DFT results

Zn2PaBr8 (C2/m) | r2SCAN+rVV10 shifted to the HSE06 gap | refractive index nb at 589 nm 1.73 | index of refraction at 589 nm along a principal axis tilted 28° from a 1.77 | principal refractive index at 589 nm (axis inclined 44° to c) 1.80